* tetragonal Al$_{5}$RuMn$_{4}$ (P4/m), (210) facet: r²SCAN surface energy 1.8 J/m^2
* M'-TaYO$_{4}$ (P2/c), (11$\bar{1}$) facet: r²SCAN surface energy 1.0 J/m^2
* chalcopyrite GaLiTe$_{2}$, (211) facet: r²SCAN surface energy 0.4 J/m^2
* orthorhombic SrLi$_{2}$Br$_{4}$ (Pnma), (001) facet: r²SCAN surface energy 0.2 J/m^2
* Mg2CdTe3 (Cc), (33-1) surface: r²SCAN+rVV10 surface energy 0.4 J/m^2
* rhombohedral BiSb$_{3}$Se$_{6}$ (R3m), (10$\bar{1}$7) facet: r²SCAN+rVV10 surface energy 0.4 J/m^2
* orthorhombic Al$_{4}$Zn$_{2}$Na (Cmmm), (131) facet: r²SCAN surface energy 0.7 J/m^2
* Dy11Ni4In9 (Cmmm), (100) surface, no spin: r²SCAN surface energy 1.2 J/m^2
* Ag2GaAlTe4 (I-4), (101) surface: r²SCAN+rVV10 surface energy 0.4 J/m^2
* orthorhombic SnAlMo$_{3}$Nb$_{3}$ (Pmm2), (100) facet: r²SCAN+rVV10 surface energy 2.7 J/m^2
* orthorhombic CoFeHo (Imma), (110) facet: r²SCAN surface energy 1.8 J/m^2
* Sr2Nb2O7 (P-1), (001) surface: r²SCAN surface energy 0.7 J/m^2
* tetragonal CdHgCa$_{2}$S$_{4}$ (I$\bar{4}$2m), (001) facet: r²SCAN+rVV10 surface energy 0.7 J/m^2
* rhombohedral TcAg$_{2}$Cl$_{6}$ (R$\bar{3}$), (0001) facet: r²SCAN+rVV10 surface energy 0.2 J/m^2
* hexagonal ZnNiCa (P$\bar{6}$2m), (30$\bar{3}$1) facet, treated as non-magnetic: r²SCAN (remark: perhaps lowered by a distortion) surface energy 0.8 J/m^2
* tetragonal Zn$_{6}$RhMn (P4/mmm), (111) facet: r²SCAN surface energy 1.3 J/m^2